Simulation summary

crystal; functional; remark; energy barrier for the surface reaction from the adsorbed initial state [eV]; transition-state energy relative to the gas-phase reactant [eV]
SiCl3F* → SiCl2F* + Cl* on Si-terminated HfSi(210) (b < c < a); rev-vdW-DF2; "this method missed its lab check; the saddle is mainly another motion than the bond's breaking"; 0.18; -0.43